Calculated properties

Calculations on ScSi (Cmcm) (0.2 at.% excess Si) with RPBE + dilute-defect thermodynamics (remark: the same calculation in r2SCAN missed its lab check on diffusion in compounds; a lower path may exist) yield an effective activation energy for diffusion along c via the Si antisite-vacancy pair at 300 °C (formation + migration) of 2.00 eV.
With r2SCAN + dilute-defect thermodynamics, we obtain for HfSi (Pnma) (0.2 at.% excess Hf) (remark: this method missed its lab check on diffusion in compounds; a lower path may exist) an Ea = E_f + Em for diffusion along [010] mediated by Si antisite-vacancy pairs at 300 °C, effective value of 14.43 eV and an Ea^eff (Hf_i, b axis, 300 °C), formation + migration of 7.74 eV.